Computed values

According to r2SCAN meta-GGA, a Ga atom (with a share of the trapped electrons; neighbours O at 1.88, 1.89, 2.12 and 2.14 Å; nearest metal In at 2.71 Å; 1.95 Å from the defect) at an O vacancy (charge 0; the missing O was bonded to 2 In and 2 Ga; nearest metals In at 1.9 Å, Ga at 1.9 Å, Ga at 2.4 Å, In at 2.4 Å and In at 3.6 Å) in a-InGaZnO (In:Ga:Zn = 2:3:1) (remark: not checked against measurements; a learned potential made the glass; with the core hole its sign may differ) has an initial-state contribution to the Ga 1s binding energy shift from the average over Ga atoms in the defect-free film of 0.40 eV and a Ga 1s binding energy shift in the initial-state approximation, relative to the same atom without the defect of 0.15 eV.